Simulation summary

At the r²SCAN+rVV10 shifted to the HSE06 gap level, Cs3GaTe3 (space group C2/m) shows a calculated onset above band gap of 0.36 eV, an onset of direct absorption at 10 per μm of 3.24 eV, a direct absorption at 589 nm of 0.00 per μm and an efficiency of an ideal solar cell 0.5 μm thick by direct absorption of 7.1 %.

According to r²SCAN shifted to the HSE06 gap + spin-orbit coupling, Ca3BiP (space group P4/mbm) has a calculated onset above band gap of 0.36 eV, an onset of direct absorption at 10 per μm of 1.66 eV, a direct absorption at 589 nm of 23 per μm and an efficiency of an ideal solar cell 0.5 μm thick by direct absorption of 14.6 %.

According to r²SCAN shifted to the HSE06 gap, monoclinic Au1 Ca2 P1 (space group #11) has a calculated onset above band gap of 0.50 eV, an onset of direct absorption at 10 per μm of 1.82 eV, a direct absorption at 589 nm of 28 per μm and an efficiency of an ideal solar cell 0.5 μm thick by direct absorption of 18.1 %.

At the r²SCAN+rVV10 shifted to the HSE06 gap level, K4PoSe (space group P4/mmm) shows a calculated onset above band gap of 0.16 eV, an onset of direct absorption at 10 per μm of 3.44 eV, a direct absorption at 589 nm of 0.00 per μm and an efficiency of an ideal solar cell 0.5 μm thick by direct absorption of 10.8 %.

At the r²SCAN+rVV10 shifted to the HSE06 gap level, triclinic C16H13BrN4O4S (space group #2) shows a calculated onset above band gap of 0.05 eV, an onset of direct absorption at 10 per μm of 2.46 eV, a direct absorption at 589 nm of 0.00 per μm and an efficiency of an ideal solar cell 0.5 μm thick by direct absorption of 13.0 %.

According to r²SCAN+rVV10 shifted to the HSE06 gap, triclinic C13H10AgF3N4O3S (space group #2) has a calculated onset above band gap of 0.16 eV, an onset of direct absorption at 10 per μm of 3.65 eV, a direct absorption at 589 nm of 0.00 per μm and an efficiency of an ideal solar cell 0.5 μm thick by direct absorption of 5.1 %.

At the r²SCAN+U shifted to the HSE06 gap level, orthorhombic Li2 O4 Sc1 Ti1 (space group #44) shows a calculated onset above band gap of 1.35 eV, an onset of direct absorption at 10 per μm of 3.47 eV, a direct absorption at 589 nm of 0.11 per μm and an efficiency of an ideal solar cell 0.5 μm thick by direct absorption of 6.1 %.

At the r²SCAN+rVV10 shifted to the HSE06 gap level, orthorhombic Ca3 Se4 Sn1 (space group #65) shows a calculated onset above band gap of 0.13 eV, an onset of direct absorption at 10 per μm of 3.13 eV, a direct absorption at 589 nm of 0.00 per μm and an efficiency of an ideal solar cell 0.5 μm thick by direct absorption of 11.6 %.

At the r²SCAN+rVV10 shifted to the HSE06 gap level, rhombohedral Ce1 Rb3 Se8 Y3 (space group #166) shows a calculated onset above band gap of 0.41 eV, an onset of direct absorption at 10 per μm of 2.61 eV, a direct absorption at 589 nm of 0.068 per μm and an efficiency of an ideal solar cell 0.5 μm thick by direct absorption of 13.5 %.

At the r²SCAN shifted to the HSE06 gap level, orthorhombic O8 Sb1 Sn2 Tl1 (space group #65) shows a calculated onset above band gap of 1.11 eV, an onset of direct absorption at 10 per μm of 3.96 eV, a direct absorption at 589 nm of 0.00 per μm and an efficiency of an ideal solar cell 0.5 μm thick by direct absorption of 4.1 %.

According to r²SCAN+U shifted to the HSE06 gap, TmNiO3 perovskite (space group #14) (remark: 4f levels left out) has a calculated onset above band gap of 0.18 eV, an onset of direct absorption at 10 per μm of 1.53 eV, a direct absorption at 589 nm of 46 per μm and an efficiency of an ideal solar cell 0.5 μm thick by direct absorption of 27.8 %.

At the r²SCAN+rVV10 shifted to the HSE06 gap level, RbTlAu2S2 (space group Amm2) shows a calculated onset above band gap of 0.19 eV, an onset of direct absorption at 10 per μm of 3.21 eV, a direct absorption at 589 nm of 1.1 per μm and an efficiency of an ideal solar cell 0.5 μm thick by direct absorption of 19.1 %.

At the r²SCAN+U+rVV10 shifted to the HSE06 gap level, monoclinic Au1 Br6 Mn1 (space group #12) shows a calculated onset above band gap of 0.18 eV, an onset of direct absorption at 10 per μm of 1.66 eV and an efficiency of an ideal solar cell 0.5 μm thick by direct absorption of 27.6 %.

At the r²SCAN shifted to the HSE06 gap level, orthorhombic Mn1 N2 Sr1 (space group #64) shows a calculated onset above band gap of 0.32 eV, an onset of direct absorption at 10 per μm of 1.20 eV, a direct absorption at 589 nm of 26 per μm and an efficiency of an ideal solar cell 0.5 μm thick by direct absorption of 21.5 %.

According to r²SCAN shifted to the HSE06 gap, monoclinic K1 Na7 O7 Pb2 (space group #14) has a calculated onset above band gap of 0.12 eV, an onset of direct absorption at 10 per μm of 3.54 eV, a direct absorption at 589 nm of 1.6 per μm and an efficiency of an ideal solar cell 0.5 μm thick by direct absorption of 20.5 %.

At the r²SCAN+rVV10 shifted to the HSE06 gap level, orthorhombic Ba1 Bi1 S3 (space group #19) shows a calculated onset above band gap of 0.67 eV, an onset of direct absorption at 10 per μm of 2.29 eV, a direct absorption at 589 nm of 0.81 per μm and an efficiency of an ideal solar cell 0.5 μm thick by direct absorption of 14.2 %.

At the r²SCAN shifted to the HSE06 gap level, orthorhombic Au1 Ge1 S3 Sc1 (space group #63) shows a calculated onset above band gap of 0.53 eV, an onset of direct absorption at 10 per μm of 1.98 eV, a direct absorption at 589 nm of 18 per μm and an efficiency of an ideal solar cell 0.5 μm thick by direct absorption of 19.5 %.

At the r²SCAN+rVV10 shifted to the HSE06 gap level, orthorhombic Br1 I4 Tl5 (space group #71) shows a calculated onset above band gap of 0.09 eV, an onset of direct absorption at 10 per μm of 3.50 eV, a direct absorption at 589 nm of 0.00 per μm and an efficiency of an ideal solar cell 0.5 μm thick by direct absorption of 8.9 %.

According to r²SCAN+rVV10 shifted to the HSE06 gap, Ga2Se3 (space group P6122) has a calculated onset above band gap of 0.48 eV, an onset of direct absorption at 10 per μm of 3.22 eV, a direct absorption at 589 nm of 0.00 per μm and an efficiency of an ideal solar cell 0.5 μm thick by direct absorption of 11.1 %.

At the r²SCAN shifted to the HSE06 gap + spin-orbit coupling level, tetragonal Al1 Bi1 Ni2 Zr2 (space group #122) shows a calculated onset above band gap of 0.13 eV, an onset of direct absorption at 10 per μm of 1.25 eV, a direct absorption at 589 nm of 46 per μm and an efficiency of an ideal solar cell 0.5 μm thick by direct absorption of 20.1 %.

At the r²SCAN shifted to the HSE06 gap level, trigonal F9 K3 Li2 Rh1 (space group #164) shows a calculated onset above band gap of 0.00 eV, an onset of direct absorption at 10 per μm of 2.28 eV, a direct absorption at 589 nm of 0.00 per μm and an efficiency of an ideal solar cell 0.5 μm thick by direct absorption of 9.6 %.

At the r²SCAN shifted to the HSE06 gap + spin-orbit coupling level, trigonal Cl2 Pb2 S1 (space group #164) shows a calculated onset above band gap of 0.10 eV, an onset of direct absorption at 10 per μm of 2.86 eV, a direct absorption at 589 nm of 1.8 per μm and an efficiency of an ideal solar cell 0.5 μm thick by direct absorption of 21.7 %.

At the r²SCAN shifted to the HSE06 gap level, monoclinic K1 Na1 O4 Ru1 (space group #11) shows a calculated onset above band gap of 0.05 eV, an onset of direct absorption at 10 per μm of 2.83 eV, a direct absorption at 589 nm of 0.00 per μm and an efficiency of an ideal solar cell 0.5 μm thick by direct absorption of 7.2 %.

At the r²SCAN shifted to the HSE06 gap level, rhombohedral Ag1 Cr1 Se2 (space group #160) shows a calculated onset above band gap of 0.68 eV, an onset of direct absorption at 10 per μm of 1.99 eV, a direct absorption at 589 nm of 19 per μm and an efficiency of an ideal solar cell 0.5 μm thick by direct absorption of 13.9 %.